formula, symmetry, case, theory, remark, result
orthorhombic Nb24Te7Br, No. 47, pair in the middle configuration, r2SCAN, -, electronic density of states near the Fermi level (within about 0.4 eV) 0.527 states/eV per atom
trigonal Nb2VCN2, No. 156, "neutral vanadium vacancy defect (Va_{V}) (next to 3 C and 3 N), 48-atom host supercell", HSE06, -, electronic density of states near the Fermi level (within about 0.4 eV) 0.285 states/eV per atom
hexagonal Gd-Co-Ga compound GdCo3Ga2, No. 191, "neutral gallium vacancy defect (VGa), 36-atom host supercell", r2SCAN, -, electronic density of states near the Fermi level (within about 0.4 eV) 0.705 states/eV per atom; spin polarisation in the vicinity of the Fermi level -32.86 %; M_tot per cell 62.83 μB; highest spin moment of any atom 6.901 μB
tetragonal Hf-Zr-Bi compound HfZrBi, No. 107, "neutral zirconium vacancy defect (VZr), 27-atom host supercell", r2SCAN, -, electronic density of states near the Fermi level (within about 0.4 eV) 0.621 states/eV per atom
trigonal Au-In-Bi compound Au3In4Bi3, No. 156, "zinc-on-gold substitution (ZnAu) (next to 3 Au and 4 In), 1-in-9 replacement", WC, -, electronic density of states near the Fermi level (within about 0.4 eV) 0.414 states/eV per atom
monoclinic Pd3AuTe8 (palladium gold telluride), No. 12, "arsenic-on-gold substitution (AsAu), 1-in-4 replacement", HSE06, doubtful: the cell isn't fully relaxed, electronic density of states near the Fermi level (within about 0.4 eV) 0.383 states/eV per atom
hexagonal Sr-Au-Ga compound Sr2Au3Ga6, No. 189, -, HISS, -, electronic density of states near the Fermi level (within about 0.4 eV) 0.329 states/eV per atom
triclinic ordered Zr0.5Ti0.5S0.5Se1.5, No. 1, -, rVV10, -, electronic density of states near the Fermi level (within about 0.4 eV) 0.248 states/eV per atom